Computed values

Q: What does SevenNet-0 (machine-learned potential) give for neutral Hf_Sc (next to 12 Al and 4 Sc) in Sc3HfAl8 intermetallic (No. 8) (pure-element reservoirs, 36-atom supercell)?
A: The defect formation enthalpy ΔHf is 0.17 eV.

Q: What does rVV10 give for neutral Cu_i in MoVS3Se (No. 25) (pure-element reservoirs, 24-atom supercell)?
A: The defect formation enthalpy ΔHf is -0.27 eV.

Task: estimate the r2SCAN meta-GGA result for neutral Al_As (next to 1 Al and 3 In) in indium gallium aluminum arsenide In3GaAl2As6 (No. 8) (pure-element reservoirs, 36-atom supercell).
Answer: defect formation enthalpy ΔHf 3.12 eV

Q: What does PET-OMat-S (machine-learned potential) give for neutral v_V (site 2 of 4) in V15Al intermetallic (No. 221) (V-rich environment, 32 atoms per supercell)?
A: The defect formation enthalpy ΔHf is 2.08 eV.

Q: What does r2SCAN meta-GGA give for neutral V_Ag in Au3Ag intermetallic (No. 65) (Au-rich environment, 32 atoms per supercell)?
A: The defect formation enthalpy ΔHf is 0.45 eV.

Q: What does rVV10 give for a neutral S vacancy (site 3 of 3) in Hf2Zr2S3Se5 (P1) (24-atom cell, from the pure elements)?
A: The defect formation enthalpy ΔHf is 4.19 eV.

Q: What does HSE06 hybrid DFT give for neutral Pd_Au in Pd4Au intermetallic (No. 71) (Pd-rich environment, 35 atoms per supercell) (remark: doubtful: it includes the strain energy of another functional's geometry)?
A: The defect formation enthalpy ΔHf is 0.00 eV.

Task: estimate the TM result for neutral V_Cs in CsBC4N4 (No. 88) (pure-element reservoirs, 40-atom supercell) (remark: doubtful: it includes the strain energy of another functional's geometry).
Answer: defect formation enthalpy ΔHf 7.31 eV

Q: What does DFT-LDA give for a neutral Ge vacancy in CaZnGe (P63/mmc) (24-atom cell, from the pure elements) (remark: doubtful: it includes the strain energy of another functional's geometry)?
A: The defect formation enthalpy ΔHf is 2.94 eV.

Task: estimate the WC result for neutral Ag_La in lanthanum rhodium silver arsenide La2Rh4AgAs3 (No. 115) (pure-element reservoirs, 30-atom supercell) (remark: doubtful: it includes the strain energy of another functional's geometry).
Answer: defect formation enthalpy ΔHf 3.37 eV

Task: estimate the HSE06+D3(BJ) result for neutral V_In (site 3 of 5) in In5GaSe4S2 (No. 156) (pure-element reservoirs, 36-atom supercell) (remark: doubtful: it includes the strain energy of another functional's geometry).
Answer: defect formation enthalpy ΔHf 3.11 eV

Task: estimate the DFT (PBEsol) result for neutral Ti_i in manganese titanium fluoride MnTiF6 (No. 148) (pure-element reservoirs, 32-atom supercell).
Answer: defect formation enthalpy ΔHf 0.56 eV

Task: estimate the DFT (PBEsol) result for neutral V_Sn in YPdSn intermetallic (No. 157) (pure-element reservoirs, 27-atom supercell).
Answer: defect formation enthalpy ΔHf 2.69 eV

Task: estimate the DFT (PBEsol) result for neutral Ga_Ru in RuPtGa2 intermetallic (No. 123) (pure-element reservoirs, 32-atom supercell).
Answer: defect formation enthalpy ΔHf 2.06 eV

Q: What does r2SCAN meta-GGA give for neutral Cr_i in CrVP2O8F2 (No. 2) (pure-element reservoirs, 28-atom supercell) (remark: doubtful: it includes the strain energy of another functional's geometry)?
A: The defect formation enthalpy ΔHf is -3.99 eV.

Q: What does r2SCAN meta-GGA give for neutral V_Pt (8-fold site) in Hf5Pt3 intermetallic (No. 140) (Hf-rich environment, 32 atoms per supercell)?
A: The defect formation enthalpy ΔHf is 2.40 eV.